compound	symmetry	method	formation energy per atom [eV/atom]	observed
MgGeV2O8	C2/m	hybrid DFT (HSE06)	-2.27	-
VS	P63/mmc	DFT (r2SCAN)	-1.32	formation enthalpy -188 kJ/mol (B8, 298 K)